Simulation summary

Task: estimate the DFT (PBEsol) result for a neutral S vacancy (next to 3 Mg and 3 Sr) in Sr2MgS3 (P-3m1) (24-atom cell).
Answer: calculated max. energy gap near E$_F$ 1.561 eV and calculated HOMO-LUMO energy gap ΔE$_{HL}$ 0.164 eV

Q: What does DFT (PBEsol) give for neutral $\mathrm{V_{As}}$ (site 2 of 2) in ordered In$_{0.75}$Al$_{0.25}$P$_{0.75}$As$_{0.25}$ (Cm, monoclinic) (32-atom simulation cell) (remark: doubtful: it relaxed to a cell whose proportions differ from the given one's by over 8%)?
A: The net magnetic moment of the simulation cell (spin only) is 0.800 Bohr magnetons and the maximum local spin moment is 0.073 Bohr magnetons.

Q: What does r2SCAN+SOC give for a neutral C vacancy in Ti5NbCN5 (P3m1) (48-atom cell, from the pure elements) (remark: doubtful: it includes the strain energy of another functional's geometry)?
A: The E$_f$ is 1.43 eV.

Q: What does GAM give for Fe$_4$Co$_3$NiPt$_4$ (Imm2, orthorhombic)?
A: The density of states within about 0.4 eV of the Fermi energy is 0.682 states/eV per atom, the DOS spin polarization near E$_F$ is -59.92 % and the maximum local spin moment is 3.108 Bohr magnetons.

Task: estimate the DFT (PBEsol) result for a neutral Zn vacancy (site 2 of 3) in MgLa2Cu3Zn4 (P-4m2) (40-atom cell, from the pure elements).
Answer: E$_f$ 1.35 eV

Task: estimate the r2SCAN+rVV10 result for $\mathrm{C_{N}}$ in VNCl$_4$ (P$\bar{1}$, triclinic) (sublattice concentration 1/6) (remark: doubtful: differences from other cells or methods may come from unequal k-meshes, smearings or other settings).
Answer: maximum local spin moment 0.537 Bohr magnetons

Q: What does DFT (PBEsol) give for neutral $\mathrm{V_{B}}$ (site 2 of 2) in MgTa$_3$B$_8$ (P6/mmm, hexagonal) (48-atom simulation cell)?
A: The density of states within about 0.4 eV of the Fermi energy is 0.232 states/eV per atom.

Task: estimate the AM05 result for ordered HgS$_{0.75}$Te$_{0.25}$ (Pmn2$_1$, orthorhombic) (remark: doubtful: it includes the strain energy of another functional's geometry).
Answer: E$_f$ -0.13 eV per atom

Q: What does DFT-LDA give for neutral $\mathrm{V_{Pt}}$ (next to 4 Ga and 8 Pt) in NbPt$_6$Ga (P4/mmm, tetragonal) (32-atom cell, μ$_i$ = μ$_i$(pure element)) (remark: doubtful: it includes the strain energy of another functional's geometry)?
A: The E$_f$ is 1.48 eV.

Task: estimate the r2SCAN+rVV10 result for a 2D sheet of ordered W$_{0.5}$Mo$_{0.5}$S$_{0.5}$Te$_{1.5}$ (P2$_1$/m, monoclinic) (1L nanosheet).
Answer: average nearest-neighbour interatomic distance 2.562 Å, thickness excluding van der Waals radii 3.742 Å, length of lattice vector a 3.450 Å and unit-cell parameter b 5.954 Å

Q: What does r2SCAN meta-GGA give for $\mathrm{Ga_{Zn}}$ in Sr$_2$Ag$_3$Zn (Fmmm, orthorhombic) (sublattice concentration 1/6)?
A: The density of states within about 0.4 eV of the Fermi energy is 0.513 states/eV per atom.

Q: What does r2SCAN meta-GGA give for Pt substituting for Pd in RhPd3As8 (R-3) (1 in 6)?
A: The density of states within about 0.4 eV of the Fermi energy is 0.302 states/eV per atom.